* TiAlSb2 (P-4m2): SevenNet-l3i5 (machine-learned potential) lowest zone-center optical phonon frequency (negative if imaginary) 47.60 1/cm
* tungsten trioxide (Pm-3m), -3% equibiaxial strain in (110): PET-OMAD-S (machine-learned potential) lowest zone-center optical phonon frequency (negative if imaginary) -242.3 1/cm